Computed values

GGA-PBEsol gives La3HfSb5 (P6_3/mcm) a formation energy from the elements of -1.07 eV per atom. r²SCAN gives HgVO3 (C2/m) a bulk modulus of 48 GPa. a learned potential, on a structure that the potential relaxed and DFT didn't gives Li7SbSi2O10 (C2/m) a volume of the MLFF-optimized structure without DFT optimization of 8.04 A^3/atom, an E_f (MLIP energy and geometry, not DFT-relaxed) of -2.494 eV per atom and a MLIP energy above competing phases (MLIP-relaxed structure, no DFT relaxation) of 84 meV per atom. r²SCAN gives Fe7Rh2Ga (P4/mmm) a cell volume per atom of 12.4 A^3/atom.